DFT results

According to HSE06 on r2SCAN geometries, cleavage along the (100) plane of disilicon dinitride oxide in Cmc2_1 (sinoite structure, axes c < b < a, a cut that shares one atomic plane's atoms between the two sides, with O outermost on both sides) (remark: not checked against measurements; may depend on the slab's thickness; the clean faces are a reconstruction, which may need heat to form; the slab may have begun to change phase, so it may depend on the thickness) has a relaxed work of separation (both faces together, in the 1×1 cell) of 4.37 J/m².
At the r2SCAN+rVV10 on r2SCAN geometries level, cleavage on the (110) plane of HfSi2 in Cmcm (C49 structure, axes c < a < b, cut between atomic planes 0.70 Å apart, with Si outermost on both sides) (remark: not checked against measurements; r2SCAN probably overstates the clean faces' magnetism; may depend on the slab's thickness; the slab may have begun to change phase, so it may depend on the thickness) shows a relaxed work of separation (both faces together, in the 1×1 cell) of 4.25 J/m².
At the RPBE on rescaled r2SCAN geometries level, cleavage along the (011) plane of titanium monosilicide in Pnma (FeB-type structure, axes b < c < a, cut between atomic planes 0.62 Å apart, with Si outermost on both sides) (remark: not checked against measurements; may be of another magnetic state) shows a relaxed work of separation (both faces together, in the 1×1 cell) of 3.83 J/m², a rigid work of separation (both faces together, unrelaxed) of 3.98 J/m² and a peak traction (in rigid separation, estimated at r2SCAN's peak opening) of 29.8 GPa.
At the r2SCAN+rVV10 on r2SCAN geometries level, cleavage along the (111) plane of zinc telluride in F-43m (cut between atomic planes 2.65 Å apart, with Zn outermost on one side and Te on the other) (remark: not checked against measurements; may depend on the slab's thickness) shows a relaxed work of separation (both faces together, in the 1×1 cell) of 1.982 J/m² and a rigid work of separation (both faces together, unrelaxed) of 2.18 J/m².
At the PBEsol on rescaled r2SCAN geometries level, cleavage along the (100) plane of calcium difluoride in Fm-3m (fluorite-type structure, a cut that shares one atomic plane's atoms between the two sides, with F outermost on both sides) (remark: not checked against measurements; may depend on the slab's thickness) shows a relaxed work of separation (both faces together, in the 1×1 cell) of 1.816 J/m².
At the r2SCAN level, cleavage along the (100) plane of Cu3Pt in Pm-3m (L12 structure, cut between atomic planes 1.84 Å apart, with Cu and Pt outermost on one side and Cu on the other) (remark: not checked against measurements) shows a relaxed work of separation (both faces together, in the 1×1 cell) of 3.80 J/m², a rigid work of separation (both faces together, unrelaxed) of 3.83 J/m², a peak traction (in rigid separation) of 26.0 GPa, an opening at the peak traction of 0.6 Å and a rigid work of separation per broken bond of 0.41 eV.
According to RPBE on rescaled r2SCAN geometries, cleavage along the (001) plane of titanium digermanide in Fddd (C54 structure, axes b < a < c, cut between atomic planes 2.19 Å apart, with Ti and Ge outermost on both sides, reconstructed in a cell of 5.04 × 8.63 Å) (remark: not checked against measurements; the slab may have begun to change phase, so it may depend on the thickness) has a relaxed work of separation (both faces together, for the lowest structure found in r2SCAN) of 2.58 J/m².
At the r2SCAN level, (111) cleavage through a layer of substitutional V on Ir sites in iridium in Fm-3m (3.91 V per nm² or 1 per 4 primitive cells of the plane, neutral cell, cut between atomic planes 2.22 Å apart) (remark: not checked against measurements) shows a relaxed work of separation (both faces together) of 5.38 J/m².